Computed values

Calculations on orthorhombic Sc2Pt4AlGe [Amm2] with r2SCAN yield a scandium 3d density of states at the Fermi energy per eV per scandium atom of 0.36, a platinum 5d density of states at the Fermi energy per eV per platinum atom of 0.13, an aluminum 3p density of states at the Fermi energy per eV per aluminum atom of 0.33, a germanium 4s density of states at the Fermi energy per eV per germanium atom of 0.030 and a germanium 4p density of states at the Fermi energy per eV per germanium atom of 0.24.
With r2SCAN, we obtain for tetragonal V4Mo3Al [P4/mmm] a Fermi-level density of states of 0.55 per eV per atom.
Calculations on SrLa2Pd4As4 [Pmmm] with r2SCAN yield a real part of the dielectric constant at a wavelength of 633 nm of 3.9 and an ε_2 at 633 nm of 14.
Calculations on Cs2ReH9 [P-62m] with r2SCAN yield an average Bader volume per Cs atom of 40.4 Å^3, an average Bader volume per Re atom of 13.5 Å^3 and an average Bader volume per H atom of 10.0 Å^3.